{"compound": "ordered Mg0.75Cd0.25Te", "space_group": "P-43m", "system": "point defect Nb_Mg, chemically ordered alloy", "method": "DD-RSH-CAM", "distance from the Nb atom to its nearest neighbour, Te (charge +2) [Å]": 2.68, "displacement of the Nb atom from the lattice site (charge +2) [Å]": 0.01, "distance from the Nb atom to its nearest neighbour, Te (charge +1) [Å]": 2.74, "displacement of the Nb atom from the lattice site (charge +1) [Å]": 0.01, "distance from the Nb atom to its nearest neighbour, Te (charge 0) [Å]": 2.82, "displacement of the Nb atom from the lattice site (charge 0) [Å]": 0.16}